We ran r2SCAN+rVV10 on ordered CsSbTe0.5Se1.5 in P-1 and found that its incompressibility is 17 GPa.